First-principles data

Zr0.952Mo0.048S2 in P-3m1, random alloy by HSE06 => calculated band gap 1.13 eV
GaCl in C2/m by r2SCAN+rVV10 => calculated band gap 0.73 eV